| Formula | Space group | Functional | Result |
|---|---|---|---|
| Ag$_{5}$SbSe$_{5}$ | C2/m, monoclinic | DFT-r2SCAN | imaginary dielectric function ε$_{2}$ (interband only) at 3 eV 13; imaginary dielectric function ε$_{2}$ (interband only) at 5 eV 7.1 |
| Pt7BiSb2 | I4/mmm | DFT-r2SCAN | imaginary dielectric function ε$_{2}$ (interband only) at 3 eV 17; imaginary dielectric function ε$_{2}$ (interband only) at 5 eV 7.6 |
| Pt$_{8}$Si$_{2}$B | C2/m, monoclinic | DFT-r2SCAN | imaginary dielectric function ε$_{2}$ (interband only) at 3 eV 12; imaginary dielectric function ε$_{2}$ (interband only) at 5 eV 7.0 |
| Nb2Ru5Si | Pbam | DFT-r2SCAN | imaginary dielectric function ε$_{2}$ (interband only) at 3 eV 36; imaginary dielectric function ε$_{2}$ (interband only) at 5 eV 14 |
| Zr$_{2}$Fe$_{2}$Ga | P4/mbm, tetragonal | DFT-r2SCAN | imaginary dielectric function ε$_{2}$ (interband only) at 0.5 eV 72; imaginary dielectric function ε$_{2}$ (interband only) at 0.75 eV 54; imaginary dielectric function ε$_{2}$ (interband only) at 1 eV 41; imaginary dielectric function ε$_{2}$ (interband only) at 1.25 eV 32; imaginary dielectric function ε$_{2}$ (interband only) at 1.5 eV 27; imaginary dielectric function ε$_{2}$ (interband only) at 2 eV 23 |
| La2Mg2Ru | I4/mmm | DFT-r2SCAN | imaginary dielectric function ε$_{2}$ (interband only) at 0.5 eV 65; imaginary dielectric function ε$_{2}$ (interband only) at 0.75 eV 48; imaginary dielectric function ε$_{2}$ (interband only) at 1 eV 38; imaginary dielectric function ε$_{2}$ (interband only) at 1.25 eV 28; imaginary dielectric function ε$_{2}$ (interband only) at 1.5 eV 27; imaginary dielectric function ε$_{2}$ (interband only) at 2 eV 21 |
| V$_{4}$N$_{3}$ | I4/mmm, tetragonal | DFT-r2SCAN | imaginary dielectric function ε$_{2}$ (interband only) at 3 eV 13; imaginary dielectric function ε$_{2}$ (interband only) at 5 eV 8.4 |
| Mg2Rh5SiB2 | P4/mbm | DFT-r2SCAN | imaginary dielectric function ε$_{2}$ (interband only) at 0.5 eV 46; imaginary dielectric function ε$_{2}$ (interband only) at 0.75 eV 44; imaginary dielectric function ε$_{2}$ (interband only) at 1 eV 31; imaginary dielectric function ε$_{2}$ (interband only) at 1.25 eV 23; imaginary dielectric function ε$_{2}$ (interband only) at 1.5 eV 19; imaginary dielectric function ε$_{2}$ (interband only) at 2 eV 17 |
| HgAsP | P$\bar{1}$, triclinic | r2SCAN+rVV10 | imaginary dielectric function ε$_{2}$ (interband only) at 3 eV 19; imaginary dielectric function ε$_{2}$ (interband only) at 5 eV 8.9 |
| ScPd$_{3}$Al$_{2}$ | P4/mmm, tetragonal | DFT-r2SCAN | imaginary dielectric function ε$_{2}$ (interband only) at 0.5 eV 25; imaginary dielectric function ε$_{2}$ (interband only) at 0.75 eV 37; imaginary dielectric function ε$_{2}$ (interband only) at 1 eV 39; imaginary dielectric function ε$_{2}$ (interband only) at 1.25 eV 24; imaginary dielectric function ε$_{2}$ (interband only) at 1.5 eV 14; imaginary dielectric function ε$_{2}$ (interband only) at 2 eV 7.4 |
| CaRh$_{2}$Zn$_{4}$ | P4$_{2}$/mnm, tetragonal | DFT-r2SCAN | imaginary dielectric function ε$_{2}$ (interband only) at 3 eV 10; imaginary dielectric function ε$_{2}$ (interband only) at 5 eV 4.9 |
| CaPt$_{2}$Al | Pmmn, orthorhombic | DFT-r2SCAN | imaginary dielectric function ε$_{2}$ (interband only) at 3 eV 9.3; imaginary dielectric function ε$_{2}$ (interband only) at 5 eV 4.3 |